Simulation summary

| compound | space group | method | result |
|---|---|---|---|
| CsSn2I4Br | I4/mcm | r²SCAN+rVV10 | electron effective mass m* 0.49 m0 |
| monoclinic LiS2Sb | P21/m | r²SCAN+rVV10 | E_form -0.74 eV/atom |
| Li2IBr | P4/nmm | r²SCAN+D4 | lowest optical phonon frequency -32 1/cm; frequency of the highest optical mode at the Γ point (LO–TO splitting included) 360 1/cm |
| orthorhombic I5K2NORu | Pnma | DFT-HSE06 | calculated lowest direct bandgap 2.23 eV |